When the gas-phase reaction TiCl3(NHiPr) → TiHCl3 + HN=CMe2 is calculated with r²SCAN-D4//PBE0-D3(BJ) (remark: not checked against measurements; the saddle lies below the separated products), the enthalpy of activation at 298 K (one step) is 171.9 kJ mol⁻¹.
When the bimolecular gas-phase insertion step SiF2 + SiHCl3 → SiHCl2SiClF2 is calculated with PW6B95-D3(BJ)//ωB97X-D3(BJ) (remark: the same calculation in ωB97M-V missed its lab check on activation energies), the ΔH‡(298 K) relative to separated reactants on the singlet surface is 54.8 kJ mol⁻¹.
When the gas-phase reaction MoOCl4 + cyclo[CH2SiH2CH2SiH2] → MoO(CH2SiH2CH2SiH2Cl)Cl3 (second reactant: a molecular model of a carbosilane ring of two Si; surface modeled: a low-k organosilicate) is calculated with PBE0-D3(BJ)//ωB97X-D3(BJ) (ωB97X-V for some structures) (remark: not checked against measurements), the ΔH‡(298 K) relative to separated reactants on the singlet surface is 101.1 kJ mol⁻¹.
We ran PW6B95-D3(BJ)//ωB97X-D3(BJ) on the gas-phase reaction HfI4 + Si(OSiH3)3 → HfI3 + SiI(OSiH3)3 (second reactant: a molecular model of an E′ centre, which is a threefold Si with an unpaired electron; surface modeled: silica) (remark: not checked against measurements; the saddle lies below the separated products; another of the model's groups binds in the highest saddle, which may lie too low; strong spin-orbit coupling is left out) and found that its 298 K activation enthalpy for the doublet channel measured from the separated-reactant asymptote is -31.9 kJ mol⁻¹.
We ran PBE0-D3(BJ) on the gas-phase reaction ZnCl(NHMe) → ZnHCl + HN=CH2 (remark: not checked against measurements) and found that its enthalpy of activation at 298 K (one step) is 181.2 kJ mol⁻¹ and its ΔS‡ (298 K, 1 bar), one step is -14 J/(mol K).
We ran r²SCAN+rVV10//PBE0-D3(BJ) on the gas-phase reaction HCOOH → H2O + CO (remark: the same calculation in ωB97M-V missed its lab check on main-group barriers) and found that its activation enthalpy at 298 K (one step) is 270.4 kJ mol⁻¹.
When the gas-phase silylation Ti(CH3)Cl3 + SiH4 → Ti(SiH3)(CH3)Cl2 + HCl is calculated with PBE0-D3(BJ)//ωB97X-D3(BJ) (remark: not checked against measurements; the saddle lies below the separated products), the ΔH‡(298 K) relative to separated reactants on the singlet surface is 170.3 kJ mol⁻¹.
When the gas-phase reaction SnH3F → SnH2 + HF is calculated with r²SCAN-D4//PBE0-D3(BJ) (remark: not checked against measurements), the enthalpy of activation at 298 K (one step) is 195.0 kJ mol⁻¹.
When the gas-phase reaction Al(CH2CHCH2)Cl2 → Al(CH2CHCH)Cl + HCl is calculated with PBE0-D3(BJ) (remark: the same calculation in ωB97M-V missed its lab check on main-group barriers; the saddle lies below the separated products), the activation enthalpy at 298 K (one step) is 215.2 kJ mol⁻¹ and the entropy of activation at 298 K and 1 bar for a single step is -11 J/(mol K).
We ran ωB97M-V//ωB97X-D3(BJ) on the gas-phase conversion of IrF6 to Ir(HCOO)F5 via protonolysis by HCOOH with release of HF (remark: this method missed its lab check on activation energies; strong spin-orbit coupling is left out) and found that its quartet-path enthalpy barrier at 298 K measured from the separated reactants is 114.2 kJ mol⁻¹.
We ran PBE0-D3(BJ)//ωB97X-D3(BJ) on the gas-phase reaction Al(CH3)3 + cyclo[OSiH2OSiH2OSiH2] → Al(OSiH2OSiH2OSiH2CH3)(CH3)2 (second reactant: a molecular model of a siloxane ring of three Si; surface modeled: silica) (remark: not checked against measurements) and found that its ΔH‡(298 K) relative to separated reactants on the singlet surface is 14.3 kJ mol⁻¹.
We ran PBE0-D3(BJ)//ωB97X-D3(BJ) on the gas-phase oxidative addition MoCp2 + SiH2Cl2 → Mo(SiH2Cl)Cp2Cl (remark: the same calculation in ωB97M-V missed its lab check on activation energies; spin-contaminated) and found that its ΔH‡(298 K) relative to separated reactants on the singlet surface is 26.0 kJ mol⁻¹.
When the gas-phase reaction GaCl2(NEt2) → GaCl2(NHEt) + C2H4 is calculated with ωB97M-V//PBE0-D3(BJ) in PySCF (remark: not checked against measurements), the enthalpy of activation at 298 K (one step) is 305.7 kJ mol⁻¹.
When the gas-phase abstraction Ga(CH3)3 + OH → Ga(CH2)(CH3)2 + H2O is calculated with PBE0-D3(BJ)//ωB97X-D3(BJ) (remark: the same calculation in ωB97M-V missed its lab check on activation energies), the 298 K activation enthalpy for the doublet channel measured from the separated-reactant asymptote is -61.1 kJ mol⁻¹.
We ran PBE0-D3(BJ)//ωB97X-D3(BJ) on the bimolecular gas-phase exchange SiH2I2 + SiH3N(CH3)2 → SiHI2N(CH3)2 + SiH4 (remark: not checked against measurements; part of the path wasn't followed, so the barrier may be higher) and found that its ΔH‡(298 K) relative to separated reactants on the singlet surface is 57.6 kJ mol⁻¹.
When the gas-phase reaction Ti(tBu)Cl3 → TiHCl3 + Me2C=CH2 is calculated with CCSD(T)//PBE0-D3(BJ) (remark: not checked against measurements; the saddle lies below the separated products), the enthalpy of activation at 298 K (one step) is 139.9 kJ mol⁻¹.
We ran ωB97M-V//ωB97X-D3(BJ) on the gas-phase silylation WH2Cp2 + SiH4 → WH2(SiH3)Cp + CpH (remark: not checked against measurements; the saddle lies below the separated products; part of the path wasn't followed, so the barrier may be higher; strong spin-orbit coupling is left out) and found that its ΔH‡ (298 K, triplet path, vs. separated reactants) is 249.1 kJ mol⁻¹.
When the reaction Hf(CH3O)4(g) + SiH4(g) → Hf(CH3O)3(SiH3)(g) + CH3OH(g) is calculated with r²SCAN-D4//ωB97X-D3(BJ) (remark: not checked against measurements; the saddle lies below the separated products), the ΔH‡(298 K) relative to separated reactants on the singlet surface is 132.6 kJ mol⁻¹.
When the gas-phase reaction Nb((CH3)3CN)(N(CH3)2)3 → NbH((CH3)3CN)(N(CH3)2)2 + CH3NCH2 is calculated with ωB97M(2)//PBE0-D3(BJ) (remark: the same calculation in ωB97M-V missed its lab check on main-group barriers; the saddle lies below the separated products), the activation enthalpy at 298 K (one step) is 171.2 kJ mol⁻¹.
When the gas-phase protolysis Zn(C2H5)2 + (CH3)2NNH2 → Zn(CH3N(CH3)NH)(C2H5) + C2H6 is calculated with PBE0-D3(BJ)//ωB97X-D3(BJ) (remark: the same calculation in ωB97M-V missed its lab check on activation energies), the ΔH‡(298 K) relative to separated reactants on the singlet surface is 79.7 kJ mol⁻¹.
We ran rev-vdW-DF2//PBE0-D3(BJ) on the gas-phase reaction AlH2(N(CH3)2) → AlH3 + CH3NCH2 (remark: the same calculation in ωB97M-V missed its lab check on main-group barriers; the saddle lies below the separated products) and found that its activation enthalpy at 298 K (one step) is 140.2 kJ mol⁻¹.
We ran PBE0-D3(BJ)//ωB97X-D3(BJ) on the gas-phase silylation SiHCl3 + SiH4 → SiH3SiHCl2 + HCl (remark: not checked against measurements) and found that its ΔH‡(298 K) relative to separated reactants on the singlet surface is 223.7 kJ mol⁻¹.
We ran ωB97M-V on the gas-phase reaction ZnCl2 + H2O → ZnCl(OH) + HCl (remark: not checked against measurements; the saddle lies below the separated products; the barrier from the reactants' complex may be much higher) and found that its HTS − ΣH(separated reactants) at 298 K, one step is 56.0 kJ mol⁻¹, its one-step Gibbs activation energy at 298 K and 1 bar with respect to the free reactants is 90 kJ mol⁻¹, its one-step Gibbs activation energy at 500 K and 1 bar with respect to the free reactants is 114 kJ mol⁻¹, its one-step Gibbs activation energy at 700 K and 1 bar with respect to the free reactants is 138 kJ mol⁻¹ and its Eyring activation entropy of one step at 298 K and 1 bar, with separated reactants as reference is -115 J/(mol K).
When ZrCl4 + SiCl3 → ZrCl3 + SiCl4 (abstraction, gas phase) is calculated with r²SCAN-D4//ωB97X-D3(BJ) (remark: the same calculation in ωB97M-V missed its lab check on activation energies; the saddle lies below the separated products), the 298 K activation enthalpy for the doublet channel measured from the separated-reactant asymptote is 19.0 kJ mol⁻¹.